(101) surface of α-cristobalite SiO2 with 4.9 Q³ silanols per nm², reaction O-H* + O-AlMe(OiPr)* → (O)2Al(OiPr)* + CH4 (later ligand exchange; following O-H* + AlMe2(OiPr) → O-AlMe(OiPr)* + CH4; the grafted Al is bonded to one O and one OH of the surface), 1.63 nm² surface cell by HSE06-D3(BJ)//r²SCAN+rVV10 (remark: r2SCAN+rVV10 missed its lab check on barriers) -> activation energy 0.84 eV, transition-state energy relative to the adsorbed products 1.48 eV